Computed values

[rev-vdW-DF2] OH-terminated α-cristobalite SiO₂(101) with 4.9 single Si-OH groups per nm², band of the torsion of OH bonded to Si (one mode per cell) at the reacting site before the step Hf-O-H* + SiH(NMe2)3 → Hf-O-SiH(NMe2)2* + HNMe2 (earlier: HfCl4 binds at O-H and loses Cl as HCl, then H2O replaces the grafted group's Cl with OH, releasing HCl (three times)), 1.6 nm² cell (remark: not checked against measurements): I_IR per cell (E ⊥ surface) = 25 km/mol